Task: estimate the RPBE ΔSCF on r2SCAN+rVV10 geometries result for a surface Mo atom (bonded to O and 10 Mo, and to As of the adsorbate; 1.1 Å below the adsorbate-free surface's top heavy atom) beside intact adsorbed AsH3 on 0.5 ML O(3-fold hollow)/Mo(110)-(2×1) (θ = 0.89 nm⁻²) (remark: its lab check passed, but had no case like this; at best metastable, as a reacted form is lower).
Answer: E$_{B}$(Mo 3d5/2) (E$_{F}$ = 0, calibrated to one experimental line) 227.93 eV and Mo 3d5/2 BE shift from the substrate signal 0.04 eV